crystal & space group & case & theory & κ$_{L}$ along a [W/(m K)] & κ$_{L}$,b [W/(m K)] & κ$_{ph}$ ∥ c [W/(m K)] \\
\hline
WMo$_{2}$O$_{6}$ & P4$_{2}$/mnm & temp. 300 K & r²SCAN+U & 27 & 27 & 24 \\